* BCoNi [Ima2, orthorhombic]: PW91 total magnetic moment per atom 0.16 Bohr magnetons per atom
* B2NP [P3m1, trigonal]: PET-OMat-S (machine-learned potential) bulk elastic modulus 214 GPa
* Ge2Si [P-3m1, trigonal]: hybrid DFT (HSE06) theoretical E_gap 0.93 eV
* ordered Mg0.25Cd0.75S0.5Se0.5 [Cm, monoclinic], -2% biaxial strain in the (001) plane: DFT (r2SCAN) theoretical E_gap 1.52 eV